First-principles data

When LiNiAsO4 (Pnma) is calculated with r2SCAN meta-GGA, the total magnetic moment per atom is 0.0 Bohr magnetons per atom.